Simulation summary

VSn2Se6 (P-3m1), shear strain of +1.12% between the [11-20] and [0001] directions
functional: DFT (LDA)
density of electronic states g(E) within roughly 0.2 eV on either side of the Fermi level: 0.392 states/eV per atom
spin polarization near E_F: 69.44 %
largest atomic spin magnetic moment: 1.514 μB

NbMo2 (P-3m1)
functional: WC
density of electronic states g(E) within roughly 0.2 eV on either side of the Fermi level: 0.546 states/eV per atom

LiCo2GaO4 (C2/m), at 8 GPa
functional: DFT-PBE
remark: doubtful
density of electronic states g(E) within roughly 0.2 eV on either side of the Fermi level: 0.132 states/eV per atom

ordered Sn0.4Si0.1Ge0.5 (Imm2)
functional: r2SCAN+D3(BJ)-ATM
density of electronic states g(E) within roughly 0.2 eV on either side of the Fermi level: 0.050 states/eV per atom